DFT results

Ta3Si5C8 (Pm), Al substituting for Si (site 4 of 5), 1 in 10; HSE06; near-Fermi-level density of states (DOS, window half-width ≈ 0.4 eV) 0.288 states/eV per atom